Computed values

N at the (10-13)[1-210] symmetric tilt grain boundary in hcp Ru (one solute atom per 0.67 nm²) was studied in r²SCAN (remark: only its sign was checked against measurements; the host has moments that may be an artifact), where its Rice-Wang change in the work of separation per solute atom (negative if embrittling) (solute at its most stable site on either fracture surface) equals -1.29 eV and its change in the work of separation per area (solute at its most stable site on either fracture surface) equals -0.31 J/m².

Within r²SCAN, an O atom (bonded to 2 In and 2 Zn; 3.60 Å from the defect) at an O vacancy holding two H (charge 0; as two H on metals; the missing O was bonded to 2 Ga and 1 Zn; nearest metals Zn at 1.7 Å, Ga at 2.0 Å, Ga at 2.7 Å, Zn at 2.8 Å and Zn at 3.5 Å) in InGaZnO₄ in a low-density amorphous state at 5.24 g/cm³ (remark: such values missed their lab check; a learned potential made the glass; includes a lasting rearrangement of the glass; the sign means little, as η is near 1) is found to have a quadrupole coupling C_Q of ¹⁷O of -2.33 MHz and a field-gradient asymmetry η of 0.96.